Computed values

Within LAK, Mg6SeSTe4 (Cm) (remark: doubtful: it includes the strain energy of another functional's geometry) is found to have an enthalpy of mixing ΔH$_{mix}$ from the C2/m end members Mg$_{3}$SeTe$_{2}$ and Mg$_{3}$STe$_{2}$ of 1.062 meV atom⁻¹.